{"compound": "tetragonal Ga2O7Ti2", "space_group": "I4/m, tetragonal", "system": "temperature: 300", "method": "Boltzmann equation in the hybrid HSE06", "HSE06 average phonon linewidth-to-frequency ratio at room temperature [%]": 19.5}
{"compound": "Ca2TiO4", "space_group": "Fd-3m", "system": "(211) surface", "method": "r2SCAN", "surface formation energy [J m-2]": 0.99}
{"compound": "trigonal Co5Cu3Sc6Sn6", "space_group": "P3m1, trigonal", "method": "r2SCAN", "computed electronic band gap [eV]": 0.00}
{"compound": "TiV2C3", "space_group": "P-3m1", "method": "isotropic Eliashberg theory in PBEsol", "T_c (isotropic Migdal–Eliashberg) [K]": 9.6}
{"compound": "tetragonal Cs2HfMgO4", "space_group": "I-4, tetragonal", "method": "PBE0", "formation energy from the elements [eV atom⁻¹]": -2.54}
{"compound": "Zr2Ta2O9", "space_group": "P2/m", "system": "temperature: 300, grain: 20", "method": "HSE06", "HSE06 BTE lattice thermal conductivity κ_L in the best-conducting direction at room temperature [W m⁻¹ K⁻¹]": 12.80, "average isotopically pure lattice thermal conductivity at room temperature (BTE, HSE06) [W m⁻¹ K⁻¹]": 8.95, "relative contribution of four-phonon processes to the scattering of heat-carrying modes at room temperature, from the Boltzmann transport equation with HSE06 [%]": 11.0, "HSE06 BTE mean free path Λ_50 at 50% thermal conductivity accumulation at room temperature [nm]": 17.3, "lattice thermal conductivity κ_a at room temperature (Boltzmann transport, HSE06 hybrid functional) [W m⁻¹ K⁻¹]": 12.80, "lattice thermal conductivity along the b axis at room temperature from the Boltzmann transport equation with HSE06 [W m⁻¹ K⁻¹]": 10.76}
{"compound": "rhombohedral SbTe4(11-26) slab", "space_group": "R-3m, rhombohedral", "method": "r2SCAN+rVV10", "electron work function [eV]": 4.73}
{"compound": "monoclinic N3Sc4", "space_group": "C2/m, monoclinic", "method": "PBEsol", "ρ_ph(300 K) along the most conductive axis [μΩ·cm]": 12.86, "resistivity anisotropy ρ_max/ρ_min": 1.94, "resistivity due to phonon scattering at 77 K, calculated with Ziman's formula [μΩ·cm]": 0.64, "phonon-limited temperature coefficient of resistivity α (300 K) [% per K]": 0.497, "Drude transport lifetime τ_tr at room temperature [fs]": 24.1, "unscreened plasma energy ħω_p calculated with the PBEsol functional [eV]": 3.41}